DFT results

An Al–In defect pair (Al_Si–In_Si) in Si (charge -1, spin 1/2, about C3v symmetry, nucleus: Si with 3 Si at 2.33 to 2.34 Å and 1 In at 2.52 Å, 4.17 Å from the atom with the most spin, mean of 3 alike) was studied in PBEsol on HSE06 geometries (remark: the isotropic part lacks core polarization), where its isotropic ²⁹Si hyperfine coupling a equals -3.84 MHz and its axial ²⁹Si hyperfine coupling b (A∥ = a + 2b) equals -3.52 MHz.